First-principles data

HSE06 predicts that a Si-on-N antisite defect in β-Si3N4 (charge +2, spin 1/2, on the N site with 3 Si at a mean 1.73 Å, about C1 symmetry, nucleus: N with 3 Si at 1.71 to 1.74 Å, 2.97 Å from the atom with the most spin) has an isotropic hyperfine parameter A_iso of ¹⁴N of 12.2 MHz, a ¹⁴N anisotropic hyperfine constant b (A∥ = a + 2b) of 3.75 MHz, a ¹⁴N nuclear quadrupole coupling constant of -1.79 MHz, a quadrupole asymmetry parameter of 0.17, a ∫(ρ↑ − ρ↓) dV over the atom's Voronoi cell of 0.070 electrons and a s-orbital spin population in the atom's PAW sphere of 0.005 electrons.
DD-PBE0 on HSE06 geometries predicts that C substituting for N complexed with an Al vacancy in wurtzite AlN (charge -1, spin 1/2, about Cs symmetry, nucleus: N with 3 Al at 1.87 to 1.89 Å, with the most spin) (remark: this charge is never the stable one) has an isotropic hyperfine parameter A_iso of ¹⁴N of 29.6 MHz, a ¹⁴N anisotropic hyperfine constant b (A∥ = a + 2b) of 36.1 MHz, a ¹⁴N nuclear quadrupole coupling constant of 5.25 MHz and a ∫(ρ↑ − ρ↓) dV over the atom's Voronoi cell of 0.790 electrons.
DD-PBE0 on HSE06 geometries predicts that N on O's site next to interstitial Cu in alpha-quartz SiO2 (space group P3221) (charge -1, spin 1/2, about C1 symmetry, nucleus: N with 2 Si at 1.64 Å and 1 Cu at 1.90 Å, part of the defect, 1.9 Å from the atom with the most spin) (remark: this charge is never the stable one) has an isotropic hyperfine parameter A_iso of ¹⁴N of 11.5 MHz, a ¹⁴N anisotropic hyperfine constant b (A∥ = a + 2b) of 1.50 MHz, a ¹⁴N nuclear quadrupole coupling constant of -1.47 MHz and a ∫(ρ↑ − ρ↓) dV over the atom's Voronoi cell of 0.025 electrons.
PBEsol on HSE06 geometries predicts that interstitial N in beta-Ga2O3 (space group C2/m) (charge +2, spin 1/2, about C1 symmetry, nucleus: N with 2 O at 1.30 to 1.35 Å and 1 Ga at 1.98 Å, part of the defect and with the most spin) has an isotropic hyperfine parameter A_iso of ¹⁴N of 25.9 MHz, a ¹⁴N anisotropic hyperfine constant b (A∥ = a + 2b) of 34.6 MHz, a ¹⁴N nuclear quadrupole coupling constant of 4.93 MHz and a ∫(ρ↑ − ρ↓) dV over the atom's Voronoi cell of 0.563 electrons.
DD-PBE0 on HSE06 geometries predicts that N substituting for O complexed with N substituting for O in bixbyite In2O3 (charge +3, spin 1/2, about C1 symmetry, nucleus: N with 1 N at 1.18 Å and 2 In at 2.40 to 2.45 Å, part of the defect and with the most spin) has an isotropic hyperfine parameter A_iso of ¹⁴N of 7.48 MHz, a ¹⁴N anisotropic hyperfine constant b (A∥ = a + 2b) of 24.1 MHz, a ¹⁴N nuclear quadrupole coupling constant of 5.08 MHz and a ∫(ρ↑ − ρ↓) dV over the atom's Voronoi cell of 0.429 electrons.
r²SCAN on HSE06 geometries gives a Ga vacancy complexed with a N vacancy in wurtzite GaN (charge +1, spin 1/2, about C1 symmetry, nucleus: N with 3 Ga at 1.92 to 1.93 Å, with the most spin) (remark: in a test radical the isotropic part was over 25% off the all-electron value) an isotropic hyperfine parameter A_iso of ¹⁴N of 59.6 MHz and a ¹⁴N anisotropic hyperfine constant b (A∥ = a + 2b) of 36.0 MHz.
DD-PBE0 on HSE06 geometries gives B substituting for Si in Si2N2O (space group Cmc2_1) (charge +1, spin 1, about C1 symmetry, nucleus: N with 1 B at 1.63 Å and 2 Si at 1.82 Å, with the most spin) an isotropic hyperfine parameter A_iso of ¹⁴N of 17.4 MHz, a ¹⁴N anisotropic hyperfine constant b (A∥ = a + 2b) of 19.9 MHz, a ¹⁴N nuclear quadrupole coupling constant of 4.15 MHz and a ∫(ρ↑ − ρ↓) dV over the atom's Voronoi cell of 0.844 electrons.
HSE06 gives N on O's site in anatase TiO2 (space group I41/amd) (charge +2, spin 1/2, about Cs symmetry, nucleus: N with 1 O at 1.37 Å and 3 Ti at 1.97 to 2.69 Å, part of the defect and with the most spin) (remark: this charge is never the stable one) an isotropic hyperfine parameter A_iso of ¹⁴N of 29.2 MHz, a ¹⁴N anisotropic hyperfine constant b (A∥ = a + 2b) of 37.7 MHz, a ∫(ρ↑ − ρ↓) dV over the atom's Voronoi cell of 0.718 electrons, a s-orbital spin population in the atom's PAW sphere of 0.019 electrons and a p-orbital spin population in the atom's PAW sphere of 0.486 electrons.
PBEsol on HSE06 geometries gives a N interstitial defect in sapphire (Al2O3) (charge 0, spin 1/2, about C1 symmetry, nucleus: N with 1 O at 1.31 Å and 3 Al at 1.87 to 2.04 Å, part of the defect and with the most spin) an isotropic hyperfine parameter A_iso of ¹⁴N of 8.41 MHz, a ¹⁴N anisotropic hyperfine constant b (A∥ = a + 2b) of 24.3 MHz, a ¹⁴N nuclear quadrupole coupling constant of -5.60 MHz and a ∫(ρ↑ − ρ↓) dV over the atom's Voronoi cell of 0.438 electrons.
DD-PBE0 on HSE06 geometries predicts that C substituting for B in hexagonal BN (at the measured lattice, charge 0, spin 1/2, about C3v symmetry, nucleus: N with 3 B at 1.44 to 1.45 Å, 3.24 Å from the atom with the most spin) has an isotropic hyperfine parameter A_iso of ¹⁴N of 0.74 MHz, a ¹⁴N anisotropic hyperfine constant b (A∥ = a + 2b) of 0.18 MHz, a ¹⁴N nuclear quadrupole coupling constant of -0.11 MHz and a ∫(ρ↑ − ρ↓) dV over the atom's Voronoi cell of 0.005 electrons.
r²SCAN on HSE06 geometries predicts that N substituting for C complexed with a F interstitial defect in 4H-SiC (4H polytype, charge +1, spin 1/2, on the quasi-cubic site of C, about Cs symmetry, nucleus: N with 3 Si at 1.79 to 1.91 Å and 1 F at 1.95 Å, part of the defect and with the most spin) (remark: this charge is never the stable one; in a test radical the isotropic part was over 25% off the all-electron value) has an isotropic hyperfine parameter A_iso of ¹⁴N of 51.6 MHz and a ¹⁴N anisotropic hyperfine constant b (A∥ = a + 2b) of 34.2 MHz.
PBEsol on HSE06 geometries predicts that N on O's site next to a vacancy of Zn in wurtzite ZnO (space group P63mc) (charge -2, spin 1/2, about Cs symmetry, nucleus: N with 3 Zn at 1.90 to 1.91 Å, part of the defect and with the most spin) has an isotropic hyperfine parameter A_iso of ¹⁴N of 28.0 MHz, a ¹⁴N anisotropic hyperfine constant b (A∥ = a + 2b) of 35.6 MHz, a ¹⁴N nuclear quadrupole coupling constant of 4.32 MHz and a ∫(ρ↑ − ρ↓) dV over the atom's Voronoi cell of 0.820 electrons.
r²SCAN on HSE06 geometries gives interstitial N next to interstitial O in diamond cubic Si (space group Fd-3m) (charge 0, spin 1/2, about Cs symmetry, nucleus: N with 3 Si at 1.72 to 1.75 Å, part of the defect, 1.72 Å from the atom with the most spin) (remark: this charge is never the stable one; in a test radical the isotropic part was over 25% off the all-electron value) an isotropic hyperfine parameter A_iso of ¹⁴N of 8.58 MHz and a ¹⁴N anisotropic hyperfine constant b (A∥ = a + 2b) of 0.78 MHz.